First-principles data

crystal; system; functional; remark; result
a-In–Ga–Zn–O with cation ratio In:Ga:Zn = 1:1:2; "O atom (neighbours Ga at 1.87 Å (which has 4 O), Zn at 1.94 Å (4 O), In at 2.07 Å (3 O); 3.43 Å from the defect) at an O vacancy (charge +1; the missing O was bonded to 1 In, 1 Ga and 2 Zn; nearest metals In at 1.6 Å, Zn at 2.3 Å, Zn at 2.5 Å, Ga at 2.7 Å and Zn at 3.5 Å)"; LAK on r²SCAN geometries; "not checked against measurements; a learned potential made the glass; this form is never the stable one in HSE06"; "¹⁷O a_iso -28.8 MHz; ¹⁷O hyperfine principal value (smallest in magnitude) -17.3 MHz; oxygen-17 principal hyperfine parameter A of intermediate magnitude -17.5 MHz; largest-magnitude principal value of the ¹⁷O hyperfine tensor -51.6 MHz"
the gas-phase dissociation Se(tBu)Cl⁻ → SeCl⁻ + tBu; -; ωB97M-V//ωB97X-D3(BJ); not checked against measurements; dissociation energy (T = 0 K) 1.56 eV
aqueous cleavage of the Sn-O bond of Sn(OH)3-OGa(OH)2(H2O) (a cluster model of an oxide of In, Ga, Zn or Sn, such as IGZO or ITO) by H3PO4; 3 further explicit waters, etchant at 1 mol/L, a second alternative to the lowest path found, a path on which the metal first binds the new group; r²SCAN-D4/SMD//B3LYP-D4; "this method missed its lab check; the metal has fewer neighbors than in many solids, so may react far more easily than its film; the metal may hold too few waters; ωB97M-V's barriers on metals are below measured ones; forms with a further bridge, which can be much lower, were left out"; ΔG‡(25 °C, largest rise from reactants or any earlier minimum) 50.7 kJ/mol
amorphous InGaZnO4 with a low mass density of 5.53 g cm⁻³; "H atom (neighbours Ga at 1.63 Å (which has 3 O), Zn at 1.79 Å (4 O); nearest O at 2.59 and 2.59 Å) at an O vacancy holding one H (charge +1; as H on metal; the missing O was bonded to 1 Ga and 2 Zn; nearest metals Ga at 1.7 Å, Zn at 1.8 Å, Zn at 2.4 Å, Zn at 3.3 Å and Zn at 3.4 Å)"; LAK on r²SCAN geometries; "such values missed their lab check, which had only other elements; a learned potential made the glass"; "electric quadrupole coupling constant C_Q of the ²H nucleus 0.081 MHz; asymmetry parameter η of the electric field gradient tensor 0.14"
amorphous HfO2 between TaN(001) electrodes with 4.8 more O per nm²; "O atom (bonded to 2 Ta at 2.16 to 2.23 Å and 2 Hf at 2.22 to 2.31 Å; 1.8 Å from the defect's centre; 1.9 Å into the amorphous HfO2 from the electrode's outer plane) at an O vacancy (2.0 Å into the amorphous HfO2 from the electrode's outer plane) in a stack"; PBEsol ΔSCF on r²SCAN geometries; "atoms' shifts narrowly missed their lab check; one small model of the interface; the stack has a lower, rebuilt form; includes a wider rearrangement of the stack; atoms move off their sites; a lower structure may be missing; the shift's zero is unsure by a few tenths of an eV"; "ΔBE(O 1s) vs. the defect-free a-HfO2 average at 3–5.5 Å from the metal -0.25 eV; O 1s binding-energy shift excluding final-state screening, referenced to the average 3 to 5.5 Å from the metal in amorphous HfO2 without the defect 0.26 eV; final-state contribution to the O 1s core-level shift relative to the average line 3 to 5.5 Å from the metal in defect-free amorphous HfO2 -0.51 eV"
first transition state in the aqueous cleavage of the Si-O bond of Si(OSiH3)(OH)2-OSiH3 (a cluster model of SiO2) by water (helped by acetic acid); "3 further explicit waters, etchant at 1 mol/L, associative path; at this point: Si-O forms"; ωB97M-V/SMD//B3LYP-D4; -; "Si(central)–O(leaving) Wiberg index 0.60; IAO atomic charge at the Si centre 1.89 e; IAO charge on the leaving O -1.00 e; Wiberg index of the developing Si···O bond 0.23"
SiBr2I2 adsorbed on the Si-terminated TiSi(210) surface (b < c < a); -; optB88-vdW//rev-vdW-DF2; "the same calculation in rev-vdW-DF2 missed its lab check; an adsorbate has partly split; some starts fell apart, so it may be short-lived"; "adsorption energy (negative values indicate binding) -2.27 eV; E_f (vs. HBr(g), SiH4(g), HI(g), H2(g)) -5.17 eV"
the gas-phase dissociation ClO → O + Cl; -; PBE0-D3(BJ)//ωB97X-D3(BJ); not checked against measurements; bond dissociation energy D_0 2.82 eV